When Cu2Zn in Cmmm is calculated with r2SCAN meta-GGA, the average Bader volume per Cu atom is 12.2 Å³ and the average Bader volume per Zn atom is 12.0 Å³. When La2Rh2Ga in Immm is calculated with r2SCAN meta-GGA, the average Bader volume per La atom is 22.1 Å³, the average Bader volume per Rh atom is 23.3 Å³ and the average Bader volume per Ga atom is 19.5 Å³. When Sr3MgOs2O9 in P-3m1 is calculated with r2SCAN meta-GGA, the average Bader volume per Sr atom is 15.9 Å³, the average Bader volume per Mg atom is 4.3 Å³, the average Bader volume per Os atom is 10.3 Å³ and the average Bader volume per O atom is 12.5 Å³. When CuPtCrO6 in C2/c is calculated with r2SCAN+U, the average Bader volume per Cu atom is 8.9 Å³, the average Bader volume per Pt atom is 11.6 Å³, the average Bader volume per Cr atom is 6.5 Å³ and the average Bader volume per O atom is 10.8 Å³.